Formula, Symmetry, Case, Functional, Remark, γ_surf [J m⁻²], measured
C2Nb4PS, P-6m2, "(11-20) slab, 8.3 Å film", DFT (PBE), -, 2.16, -
FeCo3, Pm-3m, "(111) surface, 8.0 Å film", PET-OMat-S (machine-learned potential), -, 2.15, -
beta-lithium antimonide, -, "(110) slab, 9.2 Å film", MACE-MPA-0 (machine-learned potential), -, 0.55, -
Li2NaO2Rb, Pmn2_1, "(100) slab, 6.9 Å film", PET-MAD-S 1.6 (machine-learned potential), -, 0.58, -
BaSi2 (barium disilicide), P6/mmm, "(11-20) slab, 6.1 Å film", DFT (PBE), doubtful: it includes the strain energy of another functional's geometry, 0.37, -
AlGaInP3, Imm2, "(010) slab, 4.0 Å film", optB88-vdW, doubtful: it includes the strain energy of another functional's geometry, 0.77, -
CN2Nb2V, I4/mmm, "(110) slab, 4.3 Å film", PET-OMat-S (machine-learned potential), -, 1.07, -
L12 ScPd3, Pm-3m, "(111) surface, 4.6 Å film", WC, doubtful: it includes the strain energy of another functional's geometry, 1.69, -
CoSiTi, Pnma, "(010) slab, 7.3 Å film", DFT (PBEsol), -, 2.88, -
full-Heusler Ga2IrLi, -, "(110) slab, 6.4 Å film", DFT (PBEsol), -, 1.16, -
Al6NbTa, C2/m, "(010) slab, 9.6 Å film", MACE-MPA-0 (machine-learned potential), -, 2.05, -
wurtzite zinc telluride, P6_3mc, "(11-20) slab, 8.7 Å film", WC, doubtful: it includes the strain energy of another functional's geometry, 0.28, "ZnTe (F-43m): surface energy = 0.56 J/m² ((110) face, fracture energy, fracture experiments)"
orthorhombic magnesium silicon nitride, -, "(100) slab, 10.6 Å film", DFT (PBE), -, 1.84, -
MoSi2-type CuHf2, -, "(001) slab, 11.0 Å film", PET-OMAD-S (machine-learned potential), -, 2.28, -
Ti3CuAl2, P2/m, "(001) surface, 13.6 Å film", SevenNet-l3i5 (machine-learned potential), -, 1.40, -
L11 CuNi, R-3m, "(11-20) slab, 6.2 Å film", BLYP, doubtful: it includes the strain energy of another functional's geometry, 1.67, -